Calculated properties

Li3Ba3Sm2ScO9 in Pnma by r2SCAN+rVV10 -> ρ_calc 6.31 g/cm³, decomposition energy ΔEd (compound minus competing phases) 37 meV/atom
Sc2Ti2C3 in R-3m by r2SCAN -> ρ_calc 4.00 g/cm³, cohesive energy 6.53 eV/atom, electronic density of states at the Fermi level N(EF) 0.379 per eV per atom
Y13Hf16N30 in P-3m1, No. 164 by r2SCAN -> ρ_calc 9.75 g/cm³, decomposition energy ΔEd (compound minus competing phases) 25 meV/atom, cohesive energy 7.02 eV/atom, electronic density of states at the Fermi level N(EF) 0.19 per eV per atom
Y3O2 in P-3m1 by r2SCAN -> ρ_calc 4.32 g/cm³, decomposition energy ΔEd (compound minus competing phases) 163 meV/atom, cohesive energy 6.03 eV/atom, electronic density of states at the Fermi level N(EF) 0.31 per eV per atom
KCu3O4 in P4/mmm by r2SCAN -> ρ_calc 4.23 g/cm³, decomposition energy ΔEd (compound minus competing phases) 41 meV/atom, cohesive energy 3.91 eV/atom
Rb2GeO3 in Cmc21 by r2SCAN -> ρ_calc 4.01 g/cm³, cohesive energy 4.19 eV/atom
V4Au2C3 in P-6m2, No. 187 by r2SCAN -> ρ_calc 10.27 g/cm³, decomposition energy ΔEd (compound minus competing phases) 42 meV/atom, cohesive energy 5.84 eV/atom, electronic density of states at the Fermi level N(EF) 0.43 per eV per atom
calcite CaCO3 in R-3c by r2SCAN+rVV10 -> ρ_calc 2.75 g/cm³, cohesive energy 6.17 eV/atom; vs observed: density 2.71 g/cm³ (calcite, at STP), cohesive energy 2850 kJ/mol (standard enthalpy of atomisation)
bismuth scandate (BiScO3) in R3c, No. 161 by r2SCAN -> ρ_calc 7.27 g/cm³, cohesive energy 5.51 eV/atom
RuRh7As4 in P-43m, No. 215 by r2SCAN -> ρ_calc 10.09 g/cm³, decomposition energy ΔEd (compound minus competing phases) 33 meV/atom, cohesive energy 5.11 eV/atom, electronic density of states at the Fermi level N(EF) 0.48 per eV per atom
PtZn2Ga in P4/mmm by r2SCAN+rVV10 -> ρ_calc 11.60 g/cm³, decomposition energy ΔEd (compound minus competing phases) 135 meV/atom, cohesive energy 3.46 eV/atom, electronic density of states at the Fermi level N(EF) 0.24 per eV per atom
Nb2PS2 in P6_3/mmc, No. 194 by r2SCAN+rVV10 -> ρ_calc 5.27 g/cm³, decomposition energy ΔEd (compound minus competing phases) 49 meV/atom, cohesive energy 5.82 eV/atom, electronic density of states at the Fermi level N(EF) 0.58 per eV per atom
BaAl2As2 in P6_3/mmc, No. 194 by r2SCAN -> ρ_calc 4.27 g/cm³, electronic density of states at the Fermi level N(EF) 0.019 per eV per atom
PtZn in I41/amd by r2SCAN -> ρ_calc 14.98 g/cm³, cohesive energy 4.03 eV/atom, electronic density of states at the Fermi level N(EF) 0.341 per eV per atom
Ca7Al4Ge6 in Cmmm, No. 65 by r2SCAN -> ρ_calc 3.33 g/cm³, decomposition energy ΔEd (compound minus competing phases) 25 meV/atom, cohesive energy 3.68 eV/atom, electronic density of states at the Fermi level N(EF) 0.32 per eV per atom
Hf3GaSi2 in Cmcm, No. 63 by r2SCAN -> ρ_calc 10.53 g/cm³, decomposition energy ΔEd (compound minus competing phases) -2 meV/atom, cohesive energy 6.00 eV/atom, electronic density of states at the Fermi level N(EF) 0.40 per eV per atom
Y3NbO7 in I2_13, No. 199 by r2SCAN -> ρ_calc 5.37 g/cm³, decomposition energy ΔEd (compound minus competing phases) 109 meV/atom, cohesive energy 7.06 eV/atom
Sr2PtH2 in Pnma, No. 62, no spin by r2SCAN -> ρ_calc 5.97 g/cm³, cohesive energy 3.40 eV/atom
Mg2RhCu3 in P63/mmc by r2SCAN -> ρ_calc 6.57 g/cm³, decomposition energy ΔEd (compound minus competing phases) 39 meV/atom, cohesive energy 3.62 eV/atom, electronic density of states at the Fermi level N(EF) 0.48 per eV per atom
TiFeCo2Sb2 in P-4m2, No. 115 by r2SCAN -> ρ_calc 7.79 g/cm³, decomposition energy ΔEd (compound minus competing phases) 120 meV/atom, cohesive energy 4.28 eV/atom, electronic density of states at the Fermi level N(EF) 0.24 per eV per atom
Dy2CF2 in P-3m1, No. 164 by r2SCAN -> ρ_calc 8.55 g/cm³, decomposition energy ΔEd (compound minus competing phases) -98 meV/atom
RbAlTe2 in I4/mcm, No. 140 by r2SCAN+rVV10 -> ρ_calc 4.53 g/cm³, decomposition energy ΔEd (compound minus competing phases) -86 meV/atom, cohesive energy 3.36 eV/atom
La4NiRu2Si in Pm, No. 6 by r2SCAN+rVV10 -> ρ_calc 7.43 g/cm³, decomposition energy ΔEd (compound minus competing phases) 107 meV/atom, cohesive energy 5.39 eV/atom, electronic density of states at the Fermi level N(EF) 0.44 per eV per atom
Ti3VO6 in R-3 by r2SCAN -> ρ_calc 4.68 g/cm³, cohesive energy 6.65 eV/atom, electronic density of states at the Fermi level N(EF) 0.202 per eV per atom